## ZrMoO<sub>4</sub> (space group I4<sub>1</sub>/amd, no. 141), vanadium substitutional on zirconium, 1 in 4
r2SCAN results
net spin moment of the cell: 9 μB
largest spin moment on one atom: 1.618 μB

## RuInO4 (space group P2/c), (010) surface, 11.4 Å film
HSE06 results
remark: not the ground state
mean distance to the nearest neighbour: 1.926 Å
distance between the film's outermost nuclei: 10.03 Å
shortest distance between two atoms: 1.853 Å